Computed values

According to r2SCAN+U+rVV10 shifted to the HSE06 gap, MnTlLiBr$_{6}$ [P312] has a refractive index perpendicular to the c axis at 589 nm of 2.53 and a real part of the refractive index for E ∥ c at 589 nm of 2.23.
According to r2SCAN+rVV10 shifted to the HSE06 gap, Rb2HgNp3S8 [R3m] has a refractive index perpendicular to the c axis at 589 nm of 2.50 and a real part of the refractive index for E ∥ c at 589 nm of 2.07.
At the r2SCAN shifted to the HSE06 gap level, Sr$_{2}$P$_{2}$TeO$_{9}$ [P$\bar{1}$] shows a refractive index for 589 nm light polarised at an angle of 22° to the a-axis of 1.73, a refractive index at 589 nm in a direction 53° from the b axis of 1.80 and a refractive index (589 nm, 36° from c) of 1.82.
At the r2SCAN shifted to the HSE06 gap + spin-orbit coupling level, BiLi$_{3}$Br$_{6}$ [C2] shows a refractive index at 589 nm nearly normal to the ab plane of 2.22, a refractive index for 589 nm light polarised at an angle of 6° to the a-axis of 2.26 and a refractive index at 589 nm for light polarized along b of 2.28.
At the r2SCAN+U shifted to the HSE06 gap level, Co$_{3}$Cu$_{3}$Te$_{2}$O$_{16}$ [P1] shows a refractive index for 589 nm light polarised at an angle of 56° to the a-axis of 2.18, a refractive index at 589 nm in a direction 21° from the b axis of 3.44 and a refractive index (589 nm, 25° from c) of 3.46.
At the r2SCAN shifted to the HSE06 gap level, GaZnBaF$_{7}$ [P2$_{1}$/c] shows a refractive index for 589 nm light polarised at an angle of 27° to the a-axis of 1.50, a refractive index at 589 nm for light polarized along b of 1.52 and a refractive index (589 nm, 32° from c) of 1.52.
According to r2SCAN shifted to the HSE06 gap, Rb$_{2}$CO$_{3}$ [P2$_{1}$/c] has a refractive index (589 nm, 30° from c) of 1.50, a refractive index at 589 nm for light polarized along b of 1.58 and a refractive index for 589 nm light polarised at an angle of 21° to the a-axis of 1.59.
At the r2SCAN+rVV10 shifted to the HSE06 gap level, BeGeSb$_{2}$ [I$\bar{4}$2d] shows a refractive index perpendicular to the c axis at 589 nm of 4.72 and a real part of the refractive index for E ∥ c at 589 nm of 4.27.
According to r2SCAN+U shifted to the HSE06 gap, Mn$_{4}$Y$_{8}$Ba$_{5}$O$_{21}$ [I4/m] has a refractive index perpendicular to the c axis at 589 nm of 2.05 and a real part of the refractive index for E ∥ c at 589 nm of 2.02.
At the r2SCAN+U shifted to the HSE06 gap level, CaFeVP$_{4}$O$_{14}$ [P1] shows a refractive index nearly perpendicular to (100) at a wavelength of 589 nm of 1.66, a refractive index at 589 nm in a direction 31° from the b axis of 1.77 and a refractive index (589 nm, 35° from c) of 1.92.
According to r2SCAN+rVV10 shifted to the HSE06 gap, CrPSe$_{2}$S$_{2}$ [C2/m] has a real part of the refractive index for E ∥ c at 589 nm of 2.67, a refractive index at 589 nm for light polarized along b of 3.16 and a refractive index n along [100] at λ = 589 nm of 3.29.
At the r2SCAN+rVV10 shifted to the HSE06 gap level, PuInCdCl$_{6}$ [P$\bar{3}$1c] shows a refractive index perpendicular to the c axis at 589 nm of 1.84 and a real part of the refractive index for E ∥ c at 589 nm of 1.81.
According to r2SCAN+rVV10 shifted to the HSE06 gap, parapierrotite (TlSb$_{5}$S$_{8}$) has a refractive index (589 nm, 18° from c) of 3.30, a refractive index at 589 nm for light polarized along b of 3.85 and a refractive index for 589 nm light polarised at an angle of 59° to the a-axis of 3.99.
At the r2SCAN+rVV10 shifted to the HSE06 gap level, LaSe$_{2}$ [P4bm] shows a refractive index perpendicular to the c axis at 589 nm of 3.03 and a real part of the refractive index for E ∥ c at 589 nm of 3.10.
According to r2SCAN+rVV10 shifted to the HSE06 gap, C$_{9}$H$_{12}$N$_{2}$O$_{5}$ [P2$_{1}$] has a real part of the refractive index for E ∥ c at 589 nm of 1.57, a refractive index at 589 nm for light polarized along b of 1.74 and an index of refraction for 589 nm light polarized perpendicular to the bc-plane of 1.77.
According to r2SCAN+rVV10 shifted to the HSE06 gap, C$_{10}$H$_{18}$FNO$_{3}$ [P2$_{1}$] has a refractive index at 589 nm for light polarized along b of 1.54, a refractive index (589 nm, 9° from c) of 1.57 and a refractive index nearly perpendicular to (100) at a wavelength of 589 nm of 1.61.
According to r2SCAN shifted to the HSE06 gap, Bi$_{2}$P$_{4}$O$_{13}$ [C2/c] has a refractive index for 589 nm light polarised at an angle of 30° to the a-axis of 1.74, a refractive index (589 nm, 13° from c) of 1.78 and a refractive index at 589 nm for light polarized along b of 1.78.
According to r2SCAN+rVV10 shifted to the HSE06 gap, BaMgHgCl6 [P312] has a refractive index perpendicular to the c axis at 589 nm of 1.81 and a real part of the refractive index for E ∥ c at 589 nm of 1.78.
According to r2SCAN+rVV10 shifted to the HSE06 gap, In$_{2}$Y$_{2}$SeS$_{3}$ [P3m1] has a refractive index perpendicular to the c axis at 589 nm of 3.09 and a real part of the refractive index for E ∥ c at 589 nm of 3.21.
At the r2SCAN shifted to the HSE06 gap level, AgCuZrS3 [Pnma] shows a refractive index n along [100] at λ = 589 nm of 3.81, a refractive index at 589 nm for light polarized along b of 3.23 and a real part of the refractive index for E ∥ c at 589 nm of 3.12.
At the r2SCAN+rVV10 shifted to the HSE06 gap level, Tl5LaS4 [C2/m] shows a refractive index for 589 nm light polarised at an angle of 23° to the a-axis of 3.64, a refractive index at 589 nm for light polarized along b of 3.85 and a refractive index (589 nm, 46° from c) of 4.17.
At the r2SCAN shifted to the HSE06 gap level, Tl3Mn2PaS6 [C2/m] shows a refractive index nearly perpendicular to (100) at a wavelength of 589 nm of 3.56, a refractive index at 589 nm for light polarized along b of 3.57 and a refractive index (589 nm, 4° from c) of 4.04.
According to r2SCAN shifted to the HSE06 gap, BaBiO$_{5}$N [Cm] has a refractive index at 589 nm nearly normal to the ab plane of 1.90, a refractive index at 589 nm for light polarized along b of 1.91 and a refractive index for 589 nm light polarised at an angle of 8° to the a-axis of 1.94.
According to r2SCAN+rVV10 shifted to the HSE06 gap, SmPrRb$_{2}$Se$_{4}$ [P2/m] has a RI (λ = 589 nm, ⊥ ab plane) of 2.32, a refractive index at 589 nm for light polarized along b of 2.50 and a refractive index n along [100] at λ = 589 nm of 2.50.